{"formula": "SiC4N4H10", "sg": "P2_1", "xc": "HISS", "calculated bandgap energy Eg from HISS [eV]": 7.56, "calculated HISS minimum direct gap minus fundamental gap [eV]": 0.00}
{"formula": "Y3MnO7", "sg": "C222_1", "xc": "derived from displacements and Berry phases for the dielectric response (r²SCAN)", "average frequency ω_avg of the polar lattice vibrations [cm⁻¹]": 225}